First-principles data

a-InGaZnO (In:Ga:Zn = 2:1:3), O atom (bonded to 1 In and 3 Zn; 2.57 Å from the defect) at interstitial H (charge -1; as H on metal; nearest metals Zn at 1.7 Å, Ga at 1.8 Å, In at 2.6 Å, Ga at 3.0 Å and Zn at 3.0 Å) | r2SCAN (remark: not checked against measurements; a learned potential made the glass; usually not the lowest form at this charge; without the cell's charged background, about 0.2 eV higher per unit of positive charge; with the core hole its sign may differ) | initial-state O 1s core-level shift (CLS) from the mean O binding energy in the defect-free film -0.23 eV | defect-induced initial-state shift in the O 1s binding energy of the same atom -0.13 eV
amorphous In-Zn-O with In:Zn = 2:1, O atom (bonded to 1 In and 3 Zn; 3.53 Å from the defect) at interstitial H (charge +1; as a hydroxyl; nearest metals Zn at 2.4 Å, Zn at 2.5 Å, In at 2.6 Å, Zn at 2.6 Å and Zn at 3.0 Å) | r2SCAN (remark: not checked against measurements; a learned potential made the glass; without the cell's charged background, about 0.2 eV higher per unit of positive charge; with the core hole its sign may differ) | initial-state O 1s core-level shift (CLS) from the mean O binding energy in the defect-free film -0.10 eV | defect-induced initial-state shift in the O 1s binding energy of the same atom -0.02 eV
amorphous In-Ga-Zn oxide (In:Ga:Zn = 4:1:1), O atom (bonded to 3 In; 2.85 Å from the defect) at an O vacancy holding two H (charge +2; as one H on metal and a hydroxyl; the missing O was bonded to 3 In; nearest metals In at 2.1 Å, In at 2.1 Å, In at 2.2 Å, In at 3.0 Å and In at 3.5 Å) | r2SCAN (remark: not checked against measurements; a learned potential made the glass; the structure isn't a minimum in HSE06; without the cell's charged background, about 0.2 eV higher per unit of positive charge; with the core hole its sign may differ) | initial-state O 1s core-level shift (CLS) from the mean O binding energy in the defect-free film 0.01 eV | defect-induced initial-state shift in the O 1s binding energy of the same atom 0.19 eV
amorphous Ga-Zn-O with Ga:Zn = 5:1, O atom (bonded to 3 Ga; 3.74 Å from the defect) at an O vacancy (charge +2; the missing O was bonded to 3 Ga; nearest metals Ga at 1.9 Å, Ga at 2.2 Å, Ga at 2.3 Å, Ga at 3.0 Å and Ga at 3.5 Å) | r2SCAN (remark: not checked against measurements; a learned potential made the glass; without the cell's charged background, about 0.2 eV higher per unit of positive charge; with the core hole its sign may differ) | initial-state O 1s core-level shift (CLS) from the mean O binding energy in the defect-free film -0.11 eV | defect-induced initial-state shift in the O 1s binding energy of the same atom 0.13 eV
amorphous In-Ga-O with In:Ga = 3:1, O atom (bonded to 3 In; 2.55 Å from the defect) at an O vacancy with one H 2.3 Å away (charge -1; as H on metal; the missing O was bonded to 4 In; the metals nearest to the vacant site are Ga at 1.6 Å, In at 2.2 Å, In at 2.3 Å, In at 2.6 Å and In at 3.7 Å) | r2SCAN (remark: not checked against measurements; a learned potential made the glass; it may ionize in a larger cell; metals trap two of the electrons, and in HSE06 such forms are almost never as stable as charge +1; without the cell's charged background, about 0.2 eV higher per unit of positive charge; with the core hole its sign may differ) | initial-state O 1s core-level shift (CLS) from the mean O binding energy in the defect-free film -0.70 eV | defect-induced initial-state shift in the O 1s binding energy of the same atom -0.22 eV
a-InGaZnO (In:Ga:Zn = 1:1:4), O atom (bonded to 2 In and 2 Zn; 3.05 Å from the defect) (the higher in shift of 2 such) at an O vacancy holding one H (charge -1; as H on metal; the missing O was bonded to 1 In, 1 Ga and 2 Zn; nearest metals Ga at 1.9 Å, Zn at 2.1 Å, In at 2.4 Å, Zn at 2.6 Å and In at 3.3 Å) | r2SCAN (remark: not checked against measurements; a learned potential made the glass; it may ionize in a larger cell; metals trap two of the electrons, and in HSE06 such forms are almost never as stable as charge +1; without the cell's charged background, about 0.2 eV higher per unit of positive charge; with the core hole its sign may differ) | initial-state O 1s core-level shift (CLS) from the mean O binding energy in the defect-free film 0.27 eV | defect-induced initial-state shift in the O 1s binding energy of the same atom -0.24 eV
a-InGaZnO (In:Ga:Zn = 3:1:1), O atom (neighbours Ga at 1.82 Å (which has 4 O), Zn at 1.97 Å (4 O), In at 2.11 Å (5 O)), defect-free, quenched sample 7 | r2SCAN (remark: not checked against measurements; a learned potential made the glass) | initial-state O 1s core-level shift (CLS) from the mean O binding energy in the defect-free film 0.01 eV
amorphous In-Ga-O with In:Ga = 2:1, O atom (bonded to 3 In and 1 Ga; 3.04 Å from the defect) at interstitial H (charge -1; as a hydroxyl; nearest metals In at 2.1 Å, In at 2.4 Å, In at 2.4 Å, In at 2.7 Å and In at 2.8 Å) | r2SCAN (remark: not checked against measurements; a learned potential made the glass; the structure isn't a minimum in HSE06; it may ionize in a larger cell; metals trap two of the electrons, and in HSE06 such forms are almost never as stable as charge +1; without the cell's charged background, about 0.2 eV higher per unit of positive charge; with the core hole its sign may differ) | initial-state O 1s core-level shift (CLS) from the mean O binding energy in the defect-free film 0.44 eV | defect-induced initial-state shift in the O 1s binding energy of the same atom -0.16 eV
a-InGaZnO (In:Ga:Zn = 1:2:1), O atom (bonded to 1 In, 1 Ga and 1 Zn; 3.13 Å from the defect) at an O vacancy holding two H (charge +2; as one H on metal and a hydroxyl; the missing O was bonded to 2 In, 1 Ga and 1 Zn; nearest metals Zn at 2.0 Å, In at 2.2 Å, In at 2.3 Å, Ga at 2.5 Å and In at 3.4 Å) | r2SCAN (remark: not checked against measurements; a learned potential made the glass; without the cell's charged background, about 0.2 eV higher per unit of positive charge; with the core hole its sign may differ) | initial-state O 1s core-level shift (CLS) from the mean O binding energy in the defect-free film -0.21 eV | defect-induced initial-state shift in the O 1s binding energy of the same atom 0.06 eV
amorphous Ga-Zn oxide (Ga:Zn = 2:1), O atom (bonded to 1 Ga and 2 Zn; 3.48 Å from the defect) (the higher in shift of 2 such) at interstitial H (charge -1; as a hydroxyl; nearest metals Zn at 2.3 Å, Ga at 2.4 Å, Ga at 2.5 Å, Ga at 2.7 Å and Ga at 2.8 Å) | r2SCAN (remark: not checked against measurements; a learned potential made the glass; metals trap two of the electrons; includes a lasting rearrangement of the glass; without the cell's charged background, about 0.2 eV higher per unit of positive charge; with the core hole its sign may differ) | initial-state O 1s core-level shift (CLS) from the mean O binding energy in the defect-free film 0.11 eV | defect-induced initial-state shift in the O 1s binding energy of the same atom 0.05 eV
amorphous Ga-Zn-O with Ga:Zn = 1:1, O atom (bonded to 2 Ga and 2 Zn; to 2 Ga and 1 Zn without the defect; 3.06 Å from the defect) at interstitial H (charge +1; as a hydroxyl; nearest metals Ga at 2.4 Å, Zn at 2.7 Å, Ga at 2.8 Å, Zn at 2.8 Å and Ga at 3.4 Å) | r2SCAN (remark: not checked against measurements; a learned potential made the glass; without the cell's charged background, about 0.2 eV higher per unit of positive charge; with the core hole its sign may differ) | initial-state O 1s core-level shift (CLS) from the mean O binding energy in the defect-free film 0.33 eV | defect-induced initial-state shift in the O 1s binding energy of the same atom 0.12 eV
amorphous In-Zn oxide (In:Zn = 1:2), O atom (bonded to 2 In and 2 Zn; 3.67 Å from the defect) at an O vacancy (charge +2; the missing O was bonded to 2 In and 2 Zn; nearest metals Zn at 2.2 Å, In at 2.5 Å, Zn at 2.6 Å, In at 2.6 Å and Zn at 3.3 Å) | r2SCAN (remark: not checked against measurements; a learned potential made the glass; without the cell's charged background, about 0.2 eV higher per unit of positive charge; with the core hole its sign may differ) | initial-state O 1s core-level shift (CLS) from the mean O binding energy in the defect-free film 0.40 eV | defect-induced initial-state shift in the O 1s binding energy of the same atom -0.03 eV
amorphous In-Ga-Zn oxide (In:Ga:Zn = 1:3:2), O atom (bonded to 2 In, 1 Ga and 1 Zn; to 2 In and 1 Ga without the defect; 3.67 Å from the defect) at an O vacancy (charge 0; the missing O was bonded to 1 In, 1 Ga and 2 Zn; nearest metals In at 1.5 Å, Zn at 1.8 Å, Ga at 2.0 Å, Zn at 2.5 Å and Ga at 3.6 Å) | r2SCAN (remark: not checked against measurements; a learned potential made the glass; with the core hole its sign may differ) | initial-state O 1s core-level shift (CLS) from the mean O binding energy in the defect-free film -0.35 eV | defect-induced initial-state shift in the O 1s binding energy of the same atom -0.21 eV
amorphous In-Zn oxide (In:Zn = 1:3), O atom (bonded to 1 In and 3 Zn; 3.24 Å from the defect) at an O vacancy (charge 0; the missing O was bonded to 4 Zn; nearest metals Zn at 1.6 Å, Zn at 1.8 Å, Zn at 1.9 Å, Zn at 2.1 Å and Zn at 3.5 Å) | r2SCAN (remark: not checked against measurements; a learned potential made the glass; with the core hole its sign may differ) | initial-state O 1s core-level shift (CLS) from the mean O binding energy in the defect-free film -0.14 eV | defect-induced initial-state shift in the O 1s binding energy of the same atom -0.01 eV
a-InGaZnO (In:Ga:Zn = 1:1:2), O atom (bonded to 2 Ga and 1 Zn; 2.82 Å from the defect) at an O vacancy holding one H (charge +1; as H on metal; the missing O was bonded to 2 Ga and 1 Zn; nearest metals Ga at 1.8 Å, Zn at 2.2 Å, Ga at 2.9 Å, Zn at 3.1 Å and Zn at 3.2 Å) | r2SCAN (remark: not checked against measurements; a learned potential made the glass; includes a lasting rearrangement of the glass; without the cell's charged background, about 0.2 eV higher per unit of positive charge; with the core hole its sign may differ) | initial-state O 1s core-level shift (CLS) from the mean O binding energy in the defect-free film 0.44 eV | defect-induced initial-state shift in the O 1s binding energy of the same atom -0.13 eV
amorphous Ga-Zn-O with Ga:Zn = 1:5, O atom (bonded to 1 Ga and 2 Zn; 2.99 Å from the defect) at interstitial H (charge +1; as a hydroxyl; nearest metals Ga at 2.4 Å, Zn at 2.4 Å, Zn at 2.5 Å, Ga at 2.6 Å and Zn at 2.7 Å) | r2SCAN (remark: not checked against measurements; a learned potential made the glass; without the cell's charged background, about 0.2 eV higher per unit of positive charge; with the core hole its sign may differ) | initial-state O 1s core-level shift (CLS) from the mean O binding energy in the defect-free film -0.34 eV | defect-induced initial-state shift in the O 1s binding energy of the same atom -0.02 eV
underdense amorphous InGaZnO4 of density 5.24 g/cm³, O atom (bonded to 1 In and 2 Ga; 3.00 Å from the defect) at an O vacancy holding one H (charge -1; as H on metal; the missing O was bonded to 1 In, 1 Ga and 1 Zn; nearest metals Ga at 1.5 Å, Zn at 1.7 Å, In at 2.3 Å, Zn at 3.0 Å and Zn at 3.3 Å) | r2SCAN (remark: not checked against measurements; a learned potential made the glass; it may ionize in a larger cell; metals trap two of the electrons, and in HSE06 such forms are almost never as stable as charge +1; without the cell's charged background, about 0.2 eV higher per unit of positive charge; with the core hole its sign may differ) | initial-state O 1s core-level shift (CLS) from the mean O binding energy in the defect-free film 0.20 eV | defect-induced initial-state shift in the O 1s binding energy of the same atom -0.47 eV
amorphous In-Ga oxide (In:Ga = 1:2), O atom (bonded to 3 In; 3.43 Å from the defect) at an O vacancy (charge 0; the missing O was bonded to 2 Ga; nearest metals Ga at 1.6 Å, Ga at 1.7 Å, Ga at 2.6 Å, In at 3.3 Å and In at 3.5 Å) | r2SCAN (remark: not checked against measurements; a learned potential made the glass; with the core hole its sign may differ) | initial-state O 1s core-level shift (CLS) from the mean O binding energy in the defect-free film -0.40 eV | defect-induced initial-state shift in the O 1s binding energy of the same atom 0.02 eV
amorphous In-Ga-Zn oxide (In:Ga:Zn = 4:2:3), O atom (bonded to 2 Ga and 1 Zn; 2.80 Å from the defect) at interstitial H (charge -1; as H on metal; nearest metals Zn at 1.6 Å, In at 2.0 Å, Zn at 2.7 Å, Zn at 2.8 Å and Zn at 3.1 Å) | r2SCAN (remark: not checked against measurements; a learned potential made the glass; usually not the lowest form at this charge; includes a lasting rearrangement of the glass; without the cell's charged background, about 0.2 eV higher per unit of positive charge; with the core hole its sign may differ) | initial-state O 1s core-level shift (CLS) from the mean O binding energy in the defect-free film 0.13 eV | defect-induced initial-state shift in the O 1s binding energy of the same atom 0.08 eV
amorphous In-Ga-O with In:Ga = 1:1, O atom (bonded to 2 In and 2 Ga; 3.32 Å from the defect) at an O vacancy holding one H (charge +1; as H on metal; the missing O was bonded to 1 In and 2 Ga; nearest metals Ga at 1.6 Å, In at 2.1 Å, Ga at 2.1 Å, In at 3.5 Å and Ga at 3.7 Å) | r2SCAN (remark: not checked against measurements; a learned potential made the glass; without the cell's charged background, about 0.2 eV higher per unit of positive charge; with the core hole its sign may differ) | initial-state O 1s core-level shift (CLS) from the mean O binding energy in the defect-free film 0.47 eV | defect-induced initial-state shift in the O 1s binding energy of the same atom -0.11 eV
a-InGaZnO (In:Ga:Zn = 2:3:1), O atom (bonded to 2 In and 1 Ga; 3.86 Å from the defect) at an O vacancy holding two H (charge 0; as two H on metals; the missing O was bonded to 1 In and 2 Ga; nearest metals Ga at 1.8 Å, In at 2.2 Å, Ga at 2.4 Å, Ga at 3.4 Å and Ga at 3.8 Å) | r2SCAN (remark: not checked against measurements; a learned potential made the glass; with the core hole its sign may differ) | initial-state O 1s core-level shift (CLS) from the mean O binding energy in the defect-free film -0.03 eV | defect-induced initial-state shift in the O 1s binding energy of the same atom -0.11 eV
amorphous In-Ga-O with In:Ga = 1:5, O atom (bonded to 3 Ga; 3.18 Å from the defect) at an O vacancy (charge +2; the missing O was bonded to 3 Ga; nearest metals Ga at 2.1 Å, Ga at 2.5 Å, Ga at 2.8 Å, Ga at 3.1 Å and Ga at 3.2 Å) | r2SCAN (remark: not checked against measurements; a learned potential made the glass; without the cell's charged background, about 0.2 eV higher per unit of positive charge; with the core hole its sign may differ) | initial-state O 1s core-level shift (CLS) from the mean O binding energy in the defect-free film 0.62 eV | defect-induced initial-state shift in the O 1s binding energy of the same atom -0.04 eV
amorphous Ga-Zn oxide (Ga:Zn = 1:2), O atom (bonded to 1 Ga and 3 Zn; 2.70 Å from the defect) at an O vacancy holding one H (charge +1; as H on metal; the missing O was bonded to 2 Ga and 1 Zn; nearest metals Ga at 2.1 Å, Zn at 2.3 Å, Ga at 2.4 Å, Ga at 3.0 Å and Zn at 3.2 Å) | r2SCAN (remark: not checked against measurements; a learned potential made the glass; includes a lasting rearrangement of the glass; without the cell's charged background, about 0.2 eV higher per unit of positive charge; with the core hole its sign may differ) | initial-state O 1s core-level shift (CLS) from the mean O binding energy in the defect-free film -0.07 eV | defect-induced initial-state shift in the O 1s binding energy of the same atom 0.25 eV
a-InGaZnO (In:Ga:Zn = 1:3:6), O atom (bonded to 1 Ga and 3 Zn; 3.06 Å from the defect) at interstitial H (charge +1; as a hydroxyl; nearest metals Zn at 2.2 Å, Zn at 2.4 Å, Ga at 2.4 Å, In at 2.7 Å and Zn at 2.8 Å) | r2SCAN (remark: not checked against measurements; a learned potential made the glass; without the cell's charged background, about 0.2 eV higher per unit of positive charge; with the core hole its sign may differ) | initial-state O 1s core-level shift (CLS) from the mean O binding energy in the defect-free film -0.22 eV | defect-induced initial-state shift in the O 1s binding energy of the same atom 0.21 eV